[r2SCAN meta-GGA] TaVPd2Al2 (space group P-4m2): formation energy from the elements = -0.24 eV/atom
[HSE06 hybrid DFT] NbRh₃Al₂ (space group P4/mmm): formation energy from the elements = -1.13 eV/atom
[r2SCAN meta-GGA] MgSnSe₂ (space group R3̄m): formation energy from the elements = -0.87 eV/atom
[DFT-LDA] TiAuAl (space group F4̄3m): formation energy from the elements = -0.49 eV/atom
[TM] Ni₅GeSn (space group P4/mmm): formation energy from the elements = -0.23 eV/atom
[MS-PBEl] SrAgI₅Br (space group P1) (remark: doubtful: it includes the strain energy of another functional's geometry): formation energy from the elements = -0.71 eV/atom
[BLYP] RbK₃Zn₂Se₄ (space group Cm) (remark: doubtful: it includes the strain energy of another functional's geometry): formation energy from the elements = -1.10 eV/atom
[PET-MAD-S 1.6 (machine-learned potential)] Sc₂SbTe (space group R3m): formation energy from the elements = -1.21 eV/atom
[DFT-LDA] Rb2Ag2TiSe4 (space group C222) (remark: doubtful: it includes the strain energy of another functional's geometry): formation energy from the elements = -0.90 eV/atom
[DFT-LDA] chalcopyrite zinc silicon nitride (remark: doubtful: it includes the strain energy of another functional's geometry): formation energy from the elements = -1.08 eV/atom
[MACE-MPA-0 (machine-learned potential)] TiAuGa₂ (space group P4/mmm): formation energy from the elements = -0.42 eV/atom
[WC] Nb3VZn2C2 (space group P3m1) (remark: doubtful: it includes the strain energy of another functional's geometry): formation energy from the elements = -0.40 eV/atom
[GGA-PBEsol] GaInSSe (space group R3m): formation energy from the elements = -0.41 eV/atom
[AM05] tantalum digermanide (TaGe₂) (space group I4/mcm): formation energy from the elements = -0.06 eV/atom
[DFT-LDA] MgYAlPb₂ (space group P3m1): formation energy from the elements = -0.22 eV/atom
[r2SCAN meta-GGA] ZrAg₂In (space group P2/m) (remark: doubtful): formation energy from the elements = -0.12 eV/atom